Within PBEsol ΔSCF on r²SCAN+rVV10 geometries, a surface Ga atom (bonded to 5 O, and to O of the adsorbate; 1.8 Å below the adsorbate-free surface's top heavy atom) beside the adsorbed product of the step O-GaMe2* + O3 → O-GaMe(OOOMe)* (earlier: GaMe3 binds at O-H and loses Me as CH4) on hydroxylated β-Ga2O3(010) surface with 5.8 terminal and 5.8 bridging OH groups per nm² (0.73 nm⁻² coverage) (remark: its lab check passed, but had no case like this; the product may have lower forms) is found to have a ΔEB(Ga 2p3/2) relative to the substrate line of -0.18 eV.
Within r²SCAN ΔSCF on r²SCAN+rVV10 geometries, a Ga atom (bonded to 3 C, and to N of the surface) of intact adsorbed GaMe3 on bare GaN(10-10) (coverage 1.01 per nm²) (remark: its lab check passed, but had no case like this; at best metastable, as a reacted form is lower) is found to have a ΔEB(Ga 2p3/2) relative to the substrate line of -0.67 eV, a Ga 2p3/2 CLS in the initial-state approximation, relative to the substrate peak of -0.80 eV and a final-state contribution to the Ga 2p3/2 core-level shift relative to the substrate peak of 0.13 eV.